gaseous GaMe2(dmp), name: (3-dimethylaminopropyl)dimethylgallium / G0W0@ωB97X-D3(BJ)//ωB97X-D3(BJ) (remark: not checked against measurements) / binding energy of occupied level 14 (counted from the highest, with levels of like energy grouped): 17.0 eV / binding energy of occupied level 15 (counted from the highest, with levels of like energy grouped): 18.9 eV / binding energy of occupied level 16 (counted from the highest, with levels of like energy grouped): 20.5 eV / binding energy of occupied level 17 (counted from the highest, with levels of like energy grouped): 20.9 eV / binding energy of occupied level 18 (counted from the highest, with levels of like energy grouped): 21.2 eV / binding energy of occupied level 19 (counted from the highest, with levels of like energy grouped): 22.1 eV
Hf-doped rocksalt ZnO with Hf on 2.08% of cation sites and charge-compensating cation vacancies on 2.08%, fully relaxed Zn₄₆HfO₄₈ supercell, one special quasi-random structure / r2SCAN+rVV10 / volume per cation site: 19.36 Å³